| crystal | space group | method | heat of formation [eV/atom] |
|---|---|---|---|
| tetragonal ordered Sr0.5Ca0.5HfO3 | P4/mmm | MS2 | -3.47 |
| Heusler VCo2Sn | - | HSE06 hybrid DFT | -0.20 |
| tetragonal Ag1 Nb1 | P4/mmm | MACE-MPA-0 (machine-learned potential) | 0.23 |
| hexagonal MnNiSi | - | GGA-PBEsol | -0.49 |
| tetragonal Al1 Au1 Hf2 | I4/mmm | SCAN+rVV10 | -0.58 |
| rhombohedral Bi1 Br6 In1 Na2 | R3 | r2SCAN meta-GGA | -1.31 |
| orthorhombic ordered In0.75Al0.25Sn | Cmmm | r2SCAN meta-GGA | 0.17 |
| ScHf3C2Se2 | P3m1 | GGA-PBEsol | -1.28 |